r²SCAN molecular dynamics predicts that the recoil ejection of GaCl from the surface of rearranged form of bare β-Ga2O3(010), then modified (O replaced by 2 Cl: 0.7 per nm²) (kick along the outward normal to the group GaCl as a whole with ligands that it shared with its neighbours, which has 3 Ga-O and 1 Cl-Ga bonds to the surface and whose Ga lies 0.93 Å below the highest atom, 1.37 nm² cell at 0 K) (remark: not checked against measurements) has an outward kinetic energy left to the GaClO once it has escaped (estimated after a recoil of 10.31 eV) of 0.37 eV and an outward kinetic energy left to the GaClO once it has escaped (estimated after a recoil of 11.03 eV) of 1.40 eV.